[r2SCAN meta-GGA] amorphous InGaZnO_x (In/Ga/Zn molar ratio 2/3/1), O atom (neighbours Ga at 1.88 Å (which has 4 O), In at 2.05 Å (5 O), In at 2.36 Å (7 O), In at 2.44 Å (6 O); 2.31 Å from the defect) at an O vacancy (charge +2; the missing O was bonded to 3 In and 1 Ga; nearest metals In at 2.4 Å, In at 2.4 Å, In at 2.5 Å, Ga at 2.6 Å and Ga at 2.6 Å) (remark: not checked against measurements; a learned potential made the glass; includes a lasting rearrangement of the glass; without the cell's charged background, about 0.2 eV higher per unit of positive charge; with the core hole its sign may differ): O 1s XPS binding energy shift (initial-state approximation) referenced to the mean of all O sites in the defect-free film = 0.41 eV, initial-state O 1s core-level shift (CLS) from the same atom's binding energy in the pristine structure = 0.89 eV